compound; space group; theory; E_form [eV per atom]
wolframite InTaO4; P2/c, no. 13; revPBE+D3; -2.3